DFT results

cubic perovskite yttrium monoaluminate (at 15 GPa) was studied in GW (G0W0 from PBE), where its calculated band gap equals 4.75 eV.
Within PBE0@PBE, an isolated sheet of indium trichloride is found to have a calculated band gap of 6.19 eV.
high tridymite (silicon(IV) oxide) was studied in r2SCAN, where its calculated band gap equals 5.97 eV. In the lab, SiO2 (amorphous, fused silica) shows a band gap of 9.0 eV (298 K).
anatase HfO2 (space group I41/amd) was studied in HSE06, where its calculated band gap equals 6.05 eV. In the lab, HfO2 (amorphous) shows a band gap of 5.7 eV (electron energy loss spectroscopy).
K6TaNbSe16 (space group C2, No. 5) was studied in PW91, where its calculated band gap equals 0.49 eV.
BaCd2CSe (space group P3m1) was studied in PBE0, where its calculated band gap equals 1.23 eV.
niobium(IV) selenide (space group I41/amd, No. 141) was studied in r2SCAN, where its calculated band gap equals 0.00 eV. Measurements on NbSe2 (P63/mmc) find a band gap of 0 eV (a metal, no gap).
Within PBEsol, Mg2STe (space group P3m1, No. 156) is found to have a calculated band gap of 1.45 eV.